Q: What does r2SCAN on HSE06 geometries give for an Au-for-Si substitution in low quartz (silica) (charge +1, spin 1, about C1 symmetry, nucleus: O with 2 Si at 1.60 to 1.63 Å, 4.17 Å from the atom with the most spin)?
A: The ¹⁷O quadrupole coupling constant is -4.44 MHz and the net unpaired spin inside the atomic Voronoi polyhedron is 0.055 electrons.

Task: estimate the r2SCAN ΔSCF result for the S–F complex (S_Si–F_i) in Si (silicon) (charge +1, atom: S with 3 Si at 2.29 to 2.30 Å and 1 F at 2.46 Å, part of the defect) (remark: such values missed their lab check, which had only other elements; one k-point can split like atoms by about 0.3 eV).
Answer: S 2p BE shift due to initial-state effects, relative to the S-on-Si defect at q = 0 -0.15 eV

Task: estimate the transition-state theory on PBE0-D3(BJ)//ωB97M-V with Lindemann falloff result for the gas-phase reaction cyclo[CH2CH2CH2CH2CH2CH2] → cyclo[CH2CH2CH2CH2CHCH] + H2 (remark: the same calculation in ωB97M-V missed its lab check on main-group rates).
Answer: log₁₀ of the unimolecular rate constant k_uni (s⁻¹) at 300 °C in 100 Pa of N2 -30.3

Task: estimate the PBE0-D3(BJ)//ωB97X-D3(BJ) result for electron-impact ion-pair formation from gas-phase RhOF giving RhO⁺ and F⁻ (remark: not checked against measurements).
Answer: thermochemical onset at 0 K 9.51 eV

Q: What does r2SCAN+rVV10 give for the reaction Ti* + 4 F* + 4 SiCl4(g) → Ti vacancy + TiCl4(g) + 4 SiFCl3(g) at a top Ti atom (originally bonded to 4 O and 2 F) on fluorinated anatase TiO2(101) at 10.3 F/nm² (A = 1.16 nm² per surface cell) (remark: this method missed its lab check on which materials etch)?
A: The overall reaction energy per removed atom is 2.31 eV.

Q: What does r2SCAN+rVV10 give for the etch step (*N)2(*NH)SiCl + HF(g) → (*N)2(*NH)SiF + HCl(g) (HF replacing Cl) on NH2/NH-terminated β-Si3N4(0001) (6.0 NH2/nm², 6.0 NH/nm²) (1.50 nm² slab model)?
A: The slab HOMO energy vs. vacuum after reaction, with any gas-phase product removed is -4.42 eV, the lowest unoccupied energy level of the slab relative to vacuum after the reaction step and removal of any gaseous product is -0.56 eV and the Δμ per cell along the outward normal (final minus initial surface, any gaseous product removed) is 0.07 e Å.

Q: What does ωB97M-V//ωB97X-D3(BJ) give for the gas-phase reaction WBr3⁻ → WBr2 + Br⁻ (remark: not checked against measurements)?
A: The 0 K dissociation energy is 2.60 eV.

Q: What does HSE06 give for Au2Al (Pnma) (after r2SCAN structural relaxation, unit cell with b < a < c)?
A: The (ρ₀λ)_a, constant mean free path is 14.1 ×10⁻¹⁶ Ω m², the resistivity–mean free path product for transport along b, constant-λ approximation is 11.5 ×10⁻¹⁶ Ω m², the (ρ₀λ)_c, constant mean free path is 22.2 ×10⁻¹⁶ Ω m² and the ρλ (constant λ, from direction-averaged σ) is 14.8 ×10⁻¹⁶ Ω m².

Task: estimate the HSE06 on r2SCAN+rVV10 geometries result for an unsupported slab model of β-Ga2O3(100) built from 2 cation layers of the C2/m crystal (indices based on a 12.2 × 3.0 × 5.8 Å unit cell, bare surfaces) (remark: not checked against measurements; the k-mesh can miss a band edge).
Answer: ionization energy averaged over both surfaces 8.10 eV, E_ea averaged over the two sides 4.10 eV and calculated energy band gap (counting any surface states) 4.00 eV

Q: What does ωB97M-V/C-PCM//B3LYP-D4 with no outer waters and a literature proton hydration energy give for the formation of neutral [VOCl2(OH)(H2O)2] and H⁺ from the [VOCl2(H2O)3]⁺ cation in water (remark: the same calculation in ωB97M-V/SMD missed its lab check)?
A: The acidity constant pK_a at 25 °C is -19.0.

Task: estimate the PBEsol result for Rh on Ag(100) in pseudomorphic registry (remark: the same calculation in r2SCAN+rVV10 missed its lab check on wetting).
Answer: per-atom energy of deposited monolayer 1 relative to the unstrained bulk metal (negative if the film wets the substrate) 1.43 eV, energy cost per atom of growing monolayer 2 from strain-free bulk metal -0.15 eV, energy cost per atom of growing monolayer 3 from strain-free bulk metal 0.15 eV, Δγ for the first monolayer, bulk-metal reference 2.80 J/m^2, E_b per atom at 1 ML vs. free atoms (positive = bound) 5.24 eV and energy cost per atom of placing the first monolayer in the second layer, with the substrate's top layer above it -0.65 eV

Q: What does HSE06 on r2SCAN geometries give for an O atom (bonded to 3 Ga; to 2 Ga and 1 Zn without the defect; 2.01 Å from the defect) at an O vacancy (charge +2; the missing O was bonded to 1 Ga and 2 Zn; nearest metals Ga at 2.0 Å, Ga at 3.0 Å, Zn at 3.0 Å, Zn at 3.0 Å and Ga at 3.1 Å) in amorphous InGaZnO4 quenched at 270 K/ps (remark: such values missed their lab check; a learned potential made the glass; includes a lasting rearrangement of the glass)?
A: The NQCC C_Q for ¹⁷O is 6.12 MHz.

Task: estimate the LDA result for wurtzite GaN with In on 16.7% of the cation sites ((0001) film at 0% biaxial strain, one quasi-random Ga40In8N48 cell) (remark: not checked against measurements).
Answer: piezoelectrically stiffened longitudinal sound velocity along the c axis 7.61 km s⁻¹

Q: What does r2SCAN-D4//ωB97X-D3(BJ) give for the ion-pair dissociation channel e⁻ + InOI → InO⁺ + I⁻ + e⁻ (gas phase, cation as loosely bound fragments) (remark: not checked against measurements)?
A: The thermochemical onset at 0 K is 8.44 eV.

Task: estimate the PBE0-D3(BJ) on r2SCAN+rVV10 geometries result for the reaction Si-CH3 + H2 → Si-H + CH4 of one molecule with one Si-CH3 bond in hydrogenated amorphous silicon carbide (SiC:H) with 42% H (modelled as Si40C44H60) (at one 1.89 Å bond picked for a low transition state, with the attacked Si bonded to 3 C and 1 Si, and the leaving C to 3 H and 1 Si at angles of 107°, 107° and 119° to the bond) (remark: the same calculation in r2SCAN+rVV10 missed its lab check on reaction energies; the glass is a bond-switching model).
Answer: energy of reaction (referenced to the free gas and pristine glass, with the byproduct desorbed to the gas phase, negative when favorable) -0.37 eV

Task: estimate the CCSD(T)//PBE0-D3(BJ) result for the gas-phase reaction Si(OMe)3(OEt) → Si(OMe)2(OEt) + OMe (remark: not checked against measurements).
Answer: bond dissociation enthalpy (BDE) at 298 K 525.8 kJ mol⁻¹